{"formula": "α-cristobalite SiO₂(101) with 4.9 Q³ silanols/nm²", "case": "Si atom (in C5H14OSbSeSi; bonded to 3 C and Se) of the adsorbed product of the step O-Sb(OEt)2* + Se(SiMe3)2 → O-Sb(OEt)(Se(SiMe3))* + SiMe3(OEt) (earlier: Sb(OEt)3 binds at O-H and loses OEt as EtOH), adsorbed at a surface density of 0.61 × 10¹⁴ per cm²", "xc": "r2SCAN on r2SCAN+rVV10 geometries", "remark": "the product may have lower forms; less sure, as electrons probably drifted into a level that the hole pulls down", "QTAIM charge of Si in the presence of the core hole, including the hole's charge [e]": 1.54, "extra electrons in the adsorbate's Bader volumes with the core hole relative to the ground state (overestimate of charge transfer)": 0.08}
{"formula": "monoclinic gallium oxide", "case": "Ca_Ga–Si_Ga, charge 0, on the Ga site with 6 O at 1.94 to 2.07 Å and the Ga site with 4 O at 1.84 to 1.87 Å, atom: Si with 4 O at 1.61 to 1.66 Å, part of the defect", "xc": "r²SCAN", "Si Bader charge q (ground state) [e]": 3.21}
{"formula": "ditungsten nitride", "sg": "I4₁/amd, no. 141", "case": "interstitial Si (Siᵢ) diffusion", "xc": "r²SCAN", "q_Bader(Si) at the transition state [e]": -0.17, "magnetic moment of Si at the transition state [μB]": 0, "transition-state relaxation volume [Å^3]": 25.5, "d_min(Si-W) at the TS [angstrom]": 2.29, "d_min(Si-N) at the TS [angstrom]": 2.84}
{"formula": "β-Si3N4", "sg": "P63/m", "case": "Hf on Si's site next to interstitial O, charge -2", "xc": "r²SCAN", "q_Bader(Si) for one atom 6.2 Å from the defect center [e]": 3.07}
{"formula": "clean Si-Co-Si trilayer-terminated CoSi₂(111)", "case": "surface Si atom (bonded to 3 Co and Si, and to Cl and Mo of the adsorbate; 0.1 Å above the adsorbate-free surface's top heavy atom) beside reacted MoOCl4 (split into Cl2MoO (on Co and Si), Cl (on Si) and Cl (on Co and Si)), adsorbed at a surface density of 0.91 × 10¹⁴ per cm²", "xc": "r2SCAN on r2SCAN+rVV10 geometries", "remark": "other products may be lower", "ground-state q_Bader(Si) [e]": 0.83, "QTAIM charge of Si in the presence of the core hole, including the hole's charge [e]": -0.04}
{"formula": "zinc-blende GaAs", "sg": "F-43m", "case": "Cu on Ga's site next to Si on Ga's site, charge -1, atom: Si with 4 As at 2.37 to 2.41 Å, part of the defect", "xc": "r²SCAN", "Si Bader charge q (ground state) [e]": 1.14}
{"formula": "2×1-reconstructed Si(100) slab with both atoms of every dimer singly Cl-terminated", "case": "surface Si atom (bonded to 3 Si, and to C of the adsorbate; 1.9 Å below the adsorbate-free surface's top heavy atom) beside reacted C2H2 (turned into C2H2Cl (with Cl from the slab, on Si)), adsorbed at a surface density of 0.85 × 10¹⁴ per cm²", "xc": "r2SCAN on r2SCAN+rVV10 geometries", "remark": "other products may be lower", "ground-state q_Bader(Si) [e]": 0.94, "QTAIM charge of Si in the presence of the core hole, including the hole's charge [e]": -0.53}
{"formula": "(100)-oriented Si₀.₅Ge₀.₅ in the 2×1 dimer reconstruction with one chemisorbed Cl at every dimer atom", "case": "surface Si atom (bonded to 2 Si and Ge, and to Cl of the adsorbate; 3.4 Å below the adsorbate-free surface's top heavy atom) beside reacted Cl2 (split into 2 × Cl (on Si)), adsorbed at a surface density of 0.82 × 10¹⁴ per cm²", "xc": "r2SCAN on r2SCAN+rVV10 geometries", "remark": "one random arrangement of the alloy; other products may be lower", "ground-state q_Bader(Si) [e]": 0.66, "QTAIM charge of Si in the presence of the core hole, including the hole's charge [e]": -0.36}